Computed values

gallium nitride, Mn–Sc complex (Mn_{Ga}–Sc_{Ga}), charge +2, spin 1, about Cs symmetry, nucleus: Ga with 4 N at 1.92 to 2.04 Å, 3.18 Å from the atom with the most spin, mean of 2 alike by PBEsol on HSE06 geometries -> ⁶⁹Ga quadrupolar coupling constant C_Q 29.7 MHz, ∫(ρ↑ − ρ↓) dV over the atom's Voronoi cell 0.010 electrons